Computed values

| Formula | Method | Remark | Log10 of the forward rate constant in s⁻¹ (200 °C) | Log10 of the forward rate constant in s⁻¹ (300 °C) | Log10 of the forward rate constant in s⁻¹ (400 °C) |
|---|---|---|---|---|---|
| Si2H6* → 2 SiH3* on Si-terminated CoSi2(111) | harmonic transition-state theory on r²SCAN+rVV10//rev-vdW-DF2 | the same calculation in rev-vdW-DF2 missed its lab check on barriers; an adsorbed state has a lower form, perhaps behind a barrier | 4.0 | 5.3 | 6.2 |